First-principles data

crystal, symmetry, case, method, remark, magnetic moment [μ_B/atom], measured
Mo4AlSe8, F-43m, -, DFT (PBEsol), -, 0.06, -
ScBi2FeO6, R3, -, rSCAN, -, 0.50, -
gamma-HMnO2, "P2_1/c, monoclinic", 8 GPa, PBE+U, -, 0.00, -
Rb2Fe2Ge2O7, "Cm, monoclinic", -, PBE+U, -, 0.61, -
CoSb2Te4, -, "atomically thin sheet, -1.5% in-plane biaxial strain", DFT (PBE), -, 0.15, -
Ca3MnNiO6, "R-3c, rhombohedral", -, PBE+U, -, 0.09, -
Fe2Nb, P63/mmc, on the lattice of Fe2Mo, DFT (PBEsol), -, 0.13, -
NaNi2BiO4, "P4/nmm, tetragonal", -, r2SCAN meta-GGA, -, 0.00, -
corundum V2O3, -, strained +3% in shear between [11-20] and [1-100], DFT (PBE), -, 0.45, -
Ni2Cu3, R-3m, -, r2SCAN meta-GGA, doubtful, 0.12, -
Ba2MnFeO6, "P4/mmm, tetragonal", +3% (001) biaxial strain, r2SCAN meta-GGA, -, 0.70, -
Ca2FeO3Cl, -, "sheet, +1% biaxial strain in its plane", DFT (PBE), -, 0.60, -
Ba2TiRuO6, P4/mmm, "-3% biaxial strain in the (001) plane, other dimensions held", r2SCAN meta-GGA, -, 0.19, -
MoOS, "F-43m, cubic", -, SCAN, -, 0.67, -
Co2Cu2InGa, "P-6m2, hexagonal", -, DFT (PBE), -, 0.37, -
RbTi2PCl6, "P4/mmm, tetragonal", -, DFT (PBEsol), doubtful, 0.60, -
CaCu5-type LaCo5, -, -, DFT-LDA, -, 1.09, saturation moment per atom 1.18 μB (CaCu5 type)
PdCuCoSn, "F-43m, cubic", 5 GPa, DFT (PBE), -, 0.36, -
HfVS4, "I-4m2, tetragonal", 5 GPa, WC, -, 0.07, -
WMoCo2, "Cmmm, orthorhombic", keeping the TaMoCo2 lattice, DFT (PBE), -, 0.00, -
Fe3CoPd4Ni4, "Pmm2, orthorhombic", -, r2SCAN meta-GGA, -, 1.32, -
TaVO4, Cmmm, spins ferromagnetic, TPSS, -, 0.33, -
La2FeAlO6, "P4/mmm, tetragonal", -, r2SCAN meta-GGA, doubtful, 0.25, -
Co4Ni3Cu, "Pmmm, orthorhombic", 6 GPa, r2SCAN meta-GGA, -, 1.17, -